Simulation summary

Within r²SCAN, AsGaIn$_{4}$Sb$_{4}$ [#8] is found to have an In-site bond length averaged over the 4 nearest neighbours of 2.788 angstrom. Within r²SCAN, As$_{6}$BiGa$_{4}$In$_{4}$Sb [#6] is found to have an In-site bond length averaged over the 4 nearest neighbours of 2.680 angstrom. Within r²SCAN, AsGa$_{8}$In$_{4}$PSb$_{10}$ [#8] is found to have an In-site bond length averaged over the 4 nearest neighbours of 2.773 angstrom. CdIn$_{4}$Se$_{7}$ (cadmium indium selenide) [#15] was studied in r²SCAN, where its In-site bond length averaged over the 4 nearest neighbours equals 2.604 angstrom.